InTl2GaSe4 (No. 10) | PET-OMat-S (machine-learned potential) | B0: 41 GPa
3R graphite (carbon), initial symmetry C2/m | rev-vdW-DF2 | B0: 159 GPa; vs measured: C (cubic, Fd-3m): bulk modulus = 442 GPa (298 K)
W3CP2 (No. 155) | PBEsol | B0: 293 GPa
La3Sn (No. 221) | r2SCAN | B0: 44 GPa
SnCl4 (P-43m) | r2SCAN+D3(BJ) | B0: 7 GPa
elemental silver (Ag) (No. 225) | PBE | B0: 91 GPa; vs measured: bulk modulus = 103.6 GPa (fcc, 298 K)
LaFeS3 (Pm-3m) | SevenNet-0 (machine-learned potential) | B0: 84 GPa
MoCd3 (No. 221) | PET-OMat-S (machine-learned potential) | B0: 115 GPa
SrSn3 (No. 221), at the lattice parameters of SrPb3 | PBEsol | B0: 30 GPa
Ni2SeS (No. 187) | PBEsol | B0: 148 GPa
cubic perovskite AgMgF3 | SevenNet-l3i5 (machine-learned potential) | B0: 77 GPa
LiBa2ReO6 (No. 225), at the lattice parameters of LiSr2ReO6 | MACE-MPA-0 (machine-learned potential) | B0: 140 GPa